Calculated properties

DFT (PBEsol) gives perovskite SrZrO3 with 1 In for Zr and 1 F for O in 8 formula units (lowest arrangement found, stress-free, space group P1) (remark: not checked against measurements) a min. optical phonon freq. at Γ (40 atoms/cell, no NAC) of 73 cm-1 and a maximum zone-center optical frequency ω_max for the 40-atom cell excluding LO-TO splitting of 768 cm-1.

DFT (PBEsol) gives the 8-formula-unit perovskite BaZrO3 cell containing 1 In and 1 Ta in place of Zr atoms (most stable of the configurations tested, unstressed P-1 structure) (remark: not checked against measurements; its symmetry isn't settled) a min. optical phonon freq. at Γ (40 atoms/cell, no NAC) of 15 cm-1 and a maximum zone-center optical frequency ω_max for the 40-atom cell excluding LO-TO splitting of 796 cm-1.

DFT (PBEsol) predicts that Ba/Hf co-doped SrTiO3 perovskite (1 Ba replacing Sr and 1 Hf replacing Ti per 8 f.u.) (one quasi-random cell, stress-free, space group R3) (remark: not checked against measurements) has a min. optical phonon freq. at Γ (40 atoms/cell, no NAC) of 70 cm-1 and a maximum zone-center optical frequency ω_max for the 40-atom cell excluding LO-TO splitting of 833 cm-1.

DFT (PBEsol) gives (Zn, Sb) co-doped anatase TiO2 (4 Zn_Ti + 8 Sb_Ti in 12 f.u.) (most stable configuration found, cell and ions fully relaxed, Cm symmetry) (remark: not checked against measurements) a min. optical phonon freq. at Γ (36 atoms/cell, no NAC) of 80 cm-1 and a maximum zone-center optical frequency ω_max for the 36-atom cell excluding LO-TO splitting of 794 cm-1.

DFT (PBEsol) gives rutile-type TiO2 with 3 V and 1 Li substituted on the Ti sublattice per 16-formula-unit cell (most stable configuration found, fully relaxed cell, P1 symmetry) (remark: not checked against measurements) a min. optical phonon freq. at Γ (48 atoms/cell, no NAC) of 61 cm-1 and a maximum zone-center optical frequency ω_max for the 48-atom cell excluding LO-TO splitting of 923 cm-1.

DFT (PBEsol) gives lead- and fluorine-doped TiO2 anatase (1 Pb in place of titanium and 2 F in place of oxygen in 16 formula units) (most stable of the configurations tested, unstressed P-4m2 structure) (remark: not checked against measurements) a min. optical phonon freq. at Γ (48 atoms/cell, no NAC) of 49 cm-1 and a maximum zone-center optical frequency ω_max for the 48-atom cell excluding LO-TO splitting of 827 cm-1.